Fe3Al (space group Fm-3m, #225), Si incorporated on the Al sublattice (SiAl), 1/8 substitution by DFT-PBEsol => substitution energy E_sub -0.81 eV
InGaAsSb (space group R3m, #160), (11-20) face, film thickness 6.6 Å by DFT-PBE => average distance from each atom to its closest neighbor 2.579 Å, film thickness measured between the outermost atomic centers 4.931 Å, closest atom–atom distance 2.451 Å